Sc3RhGa3Si2 (P31m), La substituting for Sc, 1 in 9 / HSE12 / density of states within about 0.4 eV of the Fermi level 0.214 states/eV per atom